VPd5 [Cmmm] by r²SCAN => density 10.99 g/cm³, energy above competing phases -9 meV/atom, cohesive energy 4.41 eV/atom, states at Fermi level 1.03 per eV per atom